First-principles data

| formula | space group | system | theory | result |
|---|---|---|---|---|
| anti-CdCl2-type Cs₂O | - | under biaxial strain of +2.4% in the (0001) plane | GGA-PBEsol | softest optical mode frequency at q = 0 (negative if unstable) 49.53 1/cm; direction-averaged optical dielectric constant 4.483; orientationally averaged refractive index in the long-wavelength limit 2.117 |
| Ge2Bi2Te5 | Cm | -2% biaxial strain in the (100) plane | PW91 | calculated Eg 0.26 eV |
| orthorhombic ordered Sn₀.₅Ge₀.₅O₂ | Cmmm, #65 | under biaxial strain of +1% in the (001) plane | GGA-PBEsol | cell parameter a 6.515 angstrom; b-axis lattice constant 6.628 angstrom; c-axis length 3.039 angstrom; density 6.461 g/cm3; ⟨dNN⟩ 1.938 angstrom; shortest O–X distance (X in the first shell) 1.903 angstrom |
| hexagonal ordered Ni₂Si₀.₅Ge₀.₅ | P-6m2, #187 | lattice fixed to that of Pd₄SiGe | GGA-PBE | average DOS within approximately ±0.2 eV of the Fermi level 0.800 states/eV per atom |
| rhombohedral RuCo₃GeSi₃ | R3, #146 | under biaxial strain of +0.75% in the (0001) plane | PET-OMat-S (machine-learned potential) | total energy per atom referenced to zero strain 1.406 meV atom⁻¹; average in-plane normal stress (+ tensile, − compressive) 2.498 GPa |
| rhombohedral Hf₆TaC₇ | R-3m, #166 | - | rVV10 | average DOS within approximately ±0.4 eV of the Fermi level 0.189 states/eV per atom |
| cubic BeY₃PS₄ | P-43m, #215 | (001) plane strained biaxially by -4.5%, remaining dimensions unchanged | PET-MAD-S 1.6 (machine-learned potential) | total energy per atom referenced to zero strain 53.60 meV atom⁻¹; average in-plane normal stress (+ tensile, − compressive) -9.259 GPa |
| ordered Cd₀.₅Zn₀.₅Cl₂ | - | sheet | GGA-PBEsol | CBM depth below vacuum 3.98 eV |